First-principles data

[PBEsol (partly with r2SCAN force constants) + T-matrix and Boltzmann transport] wurtzite beryllium monoxide, B at the O position (BO), N_defect = 1e20 cm^-3, charge state -3, free-carrier scattering omitted (remark: the same calculation in r2SCAN missed its lab check on dopants that give free carriers; the defect's scattering is probably a little low): mean phonon-defect scattering rate (3 THz) = 1.9 ns⁻¹, mean phonon-defect scattering rate (4 THz) = 6.6 ns⁻¹, mean phonon-defect scattering rate (6 THz) = 50 ns⁻¹, mean phonon-defect scattering rate (8 THz) = 180 ns⁻¹, mean phonon-defect scattering rate (12 THz) = 210 ns⁻¹, mean phonon-defect scattering rate (16 THz) = 260 ns⁻¹
[r2SCAN + T-matrix and Boltzmann transport] cubic aluminum monophosphide, Ni in an interstitial position (Niᵢ), neutral charge state, defect density 1×10²⁰ cm⁻³ (remark: this method missed its lab check; rough, as an atom is too loosely held to be harmonic): mean phonon-defect scattering rate (1 THz) = 1.1 ns⁻¹, mean phonon-defect scattering rate (1.5 THz) = 170 ns⁻¹, mean phonon-defect scattering rate (2 THz) = 4.8 ns⁻¹, mean phonon-defect scattering rate (3 THz) = 11 ns⁻¹, mean phonon-defect scattering rate (4 THz) = 57 ns⁻¹, mean phonon-defect scattering rate (6 THz) = 38 ns⁻¹
[r2SCAN + T-matrix and Boltzmann transport] monoclinic zirconium(IV) oxide [P2₁/c], Fe at the Zr position (FeZr), charge state -1, 5 unpaired electrons, free-carrier scattering neglected, defect concentration 1 × 10²⁰ cm⁻³ (remark: this method missed its lab check on dopants that give free carriers; the defect's scattering is probably a little low; leaves out scattering by the defect's spin or reorientation; the host's anharmonic force constants fit less well than usual): mean phonon-defect scattering rate (1.5 THz) = 4.1 ns⁻¹, mean phonon-defect scattering rate (2 THz) = 19 ns⁻¹, mean phonon-defect scattering rate (3 THz) = 81 ns⁻¹, mean phonon-defect scattering rate (4 THz) = 63 ns⁻¹, mean phonon-defect scattering rate (6 THz) = 65 ns⁻¹, mean phonon-defect scattering rate (8 THz) = 81 ns⁻¹
[PBEsol (partly with r2SCAN force constants) + T-matrix and Boltzmann transport] zinc-blende InAs [F-43m], interstitial Mg, charge +2, no free-carrier scattering, 1e20 defects/cm³ (remark: the same calculation in r2SCAN missed its lab check on dopants that give free carriers; the defect's scattering is probably a little low; the host's gap nearly or wholly closes in this functional): mean phonon-defect scattering rate (0.5 THz) = 0.048 ns⁻¹, mean phonon-defect scattering rate (1 THz) = 3.0 ns⁻¹, mean phonon-defect scattering rate (1.5 THz) = 55 ns⁻¹, mean phonon-defect scattering rate (2 THz) = 74 ns⁻¹
[HSE06 (partly with r2SCAN force constants) + T-matrix and Boltzmann transport] wurtzite aluminium nitride, Cr in an interstitial position (Crᵢ), charge state +3, 3 unpaired electrons, free-carrier scattering neglected, defect concentration 1 × 10²⁰ cm⁻³ (remark: the same calculation in r2SCAN missed its lab check on dopants that give free carriers; the defect's scattering is probably a little low; leaves out scattering by the defect's spin or reorientation): mean phonon-defect scattering rate (2 THz) = 1.0 ns⁻¹, mean phonon-defect scattering rate (3 THz) = 7.2 ns⁻¹, mean phonon-defect scattering rate (4 THz) = 74 ns⁻¹, mean phonon-defect scattering rate (6 THz) = 120 ns⁻¹, mean phonon-defect scattering rate (8 THz) = 170 ns⁻¹, mean phonon-defect scattering rate (12 THz) = 240 ns⁻¹
[HSE06 (partly with r2SCAN force constants) + T-matrix and Boltzmann transport] 3C-carborundum, Mn in an interstitial position (Mnᵢ), charge state +2, 5 unpaired electrons, free-carrier scattering neglected, defect concentration 1 × 10²⁰ cm⁻³ (remark: the same calculation in r2SCAN missed its lab check on dopants that give free carriers; the defect's scattering is probably a little low; leaves out scattering by the defect's spin or reorientation): mean phonon-defect scattering rate (2 THz) = 0.38 ns⁻¹, mean phonon-defect scattering rate (3 THz) = 2.5 ns⁻¹, mean phonon-defect scattering rate (4 THz) = 12 ns⁻¹, mean phonon-defect scattering rate (6 THz) = 190 ns⁻¹, mean phonon-defect scattering rate (8 THz) = 150 ns⁻¹, mean phonon-defect scattering rate (12 THz) = 140 ns⁻¹
[HSE06 (partly with r2SCAN force constants) + T-matrix and Boltzmann transport] IGZO [R3m], Ag at the Ga position (AgGa), ordered approximant, 1×10²⁶ neutral defects/m³ (remark: the same calculation in r2SCAN missed its lab check; the real, disordered material conducts heat much less well): mean phonon-defect scattering rate (0.5 THz) = 0.021 ns⁻¹, mean phonon-defect scattering rate (1 THz) = 0.34 ns⁻¹, mean phonon-defect scattering rate (1.5 THz) = 2.3 ns⁻¹, mean phonon-defect scattering rate (2 THz) = 22 ns⁻¹, mean phonon-defect scattering rate (3 THz) = 59 ns⁻¹, mean phonon-defect scattering rate (4 THz) = 60 ns⁻¹
[r2SCAN + T-matrix and Boltzmann transport] beta-gallium sesquioxide [C2/m], Mn at the Ga position (MnGa), octahedral Ga site, neutral charge state with 4 unpaired electrons, defect concentration 1×10²⁰ cm⁻³ (remark: this method missed its lab check; leaves out scattering by the defect's spin or reorientation; the longest shear waves are probably too slow): mean phonon-defect scattering rate (1 THz) = 0.57 ns⁻¹
[PBEsol (partly with r2SCAN force constants) + T-matrix and Boltzmann transport] cubic gallium monoarsenide, Zn in an interstitial position (Znᵢ), net charge +1, 1 unpaired e⁻, 1E20 defects/cc, free-carrier scattering omitted (remark: the same calculation in r2SCAN missed its lab check on dopants that give free carriers; the defect's scattering is probably a little low; leaves out scattering by the defect's spin or reorientation; from a small supercell, whose images affect the defect strongly): mean phonon-defect scattering rate (0.5 THz) = 0.039 ns⁻¹, mean phonon-defect scattering rate (1 THz) = 1.3 ns⁻¹, mean phonon-defect scattering rate (1.5 THz) = 46 ns⁻¹, mean phonon-defect scattering rate (2 THz) = 52 ns⁻¹, mean phonon-defect scattering rate (3 THz) = 40 ns⁻¹, mean phonon-defect scattering rate (4 THz) = 31 ns⁻¹
[PBEsol (partly with r2SCAN force constants) + T-matrix and Boltzmann transport] diamond (carbon), substitutional Mo dopant (MoC), off-centre Mo configuration, q = +2, n_def = 1 × 10^20 cm^-3, phonon–electron scattering omitted (remark: the same calculation in r2SCAN missed its lab check on dopants that give free carriers; from a small supercell, whose images affect the defect strongly): mean phonon-defect scattering rate (4 THz) = 4.9 ns⁻¹, mean phonon-defect scattering rate (6 THz) = 110 ns⁻¹, mean phonon-defect scattering rate (8 THz) = 680 ns⁻¹, mean phonon-defect scattering rate (12 THz) = 110 ns⁻¹, mean phonon-defect scattering rate (16 THz) = 190 ns⁻¹, mean phonon-defect scattering rate (24 THz) = 180 ns⁻¹
[PBEsol (partly with r2SCAN force constants) + T-matrix and Boltzmann transport] α-Al2O3 [R-3c], interstitial N, charge +3, no free-carrier scattering, 1e20 defects/cm³ (remark: the same calculation in r2SCAN missed its lab check on dopants that give free carriers; the defect's scattering is probably a little low): mean phonon-defect scattering rate (2 THz) = 1.8 ns⁻¹, mean phonon-defect scattering rate (3 THz) = 10 ns⁻¹, mean phonon-defect scattering rate (4 THz) = 42 ns⁻¹, mean phonon-defect scattering rate (6 THz) = 320 ns⁻¹, mean phonon-defect scattering rate (8 THz) = 250 ns⁻¹, mean phonon-defect scattering rate (12 THz) = 250 ns⁻¹
[r2SCAN + T-matrix and Boltzmann transport] zinc-blende boron monoarsenide, Mo at the B position (MoB), charge state q = 0, spin S = 1/2, defect density 1×10²⁰ cm⁻³ (remark: this method missed its lab check; leaves out scattering by the defect's spin or reorientation; rough, as its electronic state depends on the k-points): mean phonon-defect scattering rate (1.5 THz) = 1.1 ns⁻¹, mean phonon-defect scattering rate (2 THz) = 5.8 ns⁻¹, mean phonon-defect scattering rate (3 THz) = 260 ns⁻¹, mean phonon-defect scattering rate (4 THz) = 90 ns⁻¹, mean phonon-defect scattering rate (6 THz) = 76 ns⁻¹, mean phonon-defect scattering rate (8 THz) = 48 ns⁻¹